compound, space group, functional, V/N [Å³/atom]
MgV4O8, P-1, r2SCAN+U, 11.1
NaRe₂O₆, P4/mmm, r2SCAN meta-GGA, 12.1
MgBe₂Te₃, Cmc2₁, r2SCAN meta-GGA, 26.0
InGa₃N₄, Cm, r2SCAN meta-GGA, 12.4